Simulation summary

At the ωB97M-V//ωB97X-D3(BJ) level, the gas-phase dissociative ionization e⁻ + WCl5(NHMe2) → WCl4(NHMe2)⁺ + Cl + 2 e⁻ (remark: not checked against measurements) shows a thermochemical threshold at 0 K of 10.17 eV.